First-principles data

compound; space group; system; functional; share of the lattice thermal conductivity that is tunnelling between modes at 300 K by the Boltzmann equation in a learned potential [%]; share of the heat-carrying phonons' scattering that is by four-phonon collisions at 300 K by the Boltzmann equation in a learned potential [%]; free path beyond which half of the heat is carried at 300 K by the Boltzmann equation in a learned potential [nm]; lattice thermal conductivity along a at 300 K by the Boltzmann equation in a learned potential [W/(m K)]; lattice thermal conductivity along b at 300 K by the Boltzmann equation in a learned potential [W/(m K)]; lattice thermal conductivity along c at 300 K by the Boltzmann equation in a learned potential [W/(m K)]
ordered Mg2.75Hg0.25As2; #5; temperature: 300; Boltzmann equation in PET-MAD, on a structure that the potential relaxed and DFT didn't; 35.51; 11.0; 20.0; 1.03; 0.95; 0.93
CsTl2CuTiTe4; #19; temperature: 300; Boltzmann equation in PET-MAD, on a structure that the potential relaxed and DFT didn't; 50.14; 15.8; 8.5; 0.16; 0.24; 0.17